Computed values

We ran revPBE on CuAl2-type In2Cu (remark: doubtful: it includes the strain energy of another functional's geometry) and found that its E_f is 0.0 eV/atom.
When SnSeTe (space group P3m1, #156) is calculated with LDA (remark: doubtful: it includes the strain energy of another functional's geometry), the E_f is -0.1 eV/atom.